DFT results

Calculations on Tiᵢ diffusion in c-BAs (path: the lowest for long-range travel, charge +1) with HSE06 hybrid DFT (remark: a change of spin could lower the barrier; not checked against measurements) yield a lowest principal value of the saddle's elastic dipole less the ground state's orientation average (positive if it expands the crystal) of -6.2 eV, a middle principal value of the saddle's elastic dipole less the ground state's orientation average (positive if it expands the crystal) of 9.6 eV and a highest principal value of the saddle's elastic dipole less the ground state's orientation average (positive if it expands the crystal) of 13.7 eV.